Computed values

According to HISS, the (11-20) SSe2Sr3 surface (space group P-3m1) (slab thickness = 10.8 Å) (remark: doubtful: it includes the strain energy of another functional's geometry) has an E_surf of 0.8 J/m^2.

According to PET-OMat-S+D3(BJ) (machine-learned potential), ZrSHBr (space group R3m) has a volume of 18 Å^3/atom.